Simulation summary

Crystal & Space group & System & Theory & Remark & Theoretical lowest direct band-gap energy E_dir [eV] \\
\hline
O2Pb & I41/amd, #141 & +2% biaxial strain in the (100) plane & DFT-HSE06 & doubtful & 1.213 \\